Calculated properties

With SCAN, we obtain for Nb₂S₅ (space group Pmmn, #59) (P = 4 GPa) (remark: doubtful: it includes the strain energy of another functional's geometry) an enthalpy relative to the I4/mmm phase of -371.8 meV per atom.
With r2SCAN+rVV10, we obtain for alpha-V2O5 (space group Pmmn) (at 5 GPa) (remark: doubtful: it includes the strain energy of another functional's geometry) an enthalpy relative to the I4/mmm phase of -313.9 meV per atom.